compound, system, functional, remark, bond length averaged over the stretching bonds [angstrom], longitudinal interatomic force constant (Cartesian IFC) of the bond [eV/Å²], H-bond contact distance between H and Cl [angstrom]
α-cristobalite SiO₂(101) slab bearing 4.9 single silanols (≡Si-OH) per square nanometer of surface, "band of the O-H stretch of weakly hydrogen-bonded OH bonded to Si (the 3rd highest in wavenumber of 3 such; one mode per cell) at the reacting site after the step Hf-O-H* + ZrCl4 → Hf-O-ZrCl3* + HCl (earlier: HfCl4 binds at O-H and loses Cl as HCl, then H2O replaces the grafted group's Cl with OH, releasing HCl (three times)), slab model with a cell area of 1.6 nm²", r²SCAN+rVV10, the product may have lower forms, 0.971, 45.1, 2.37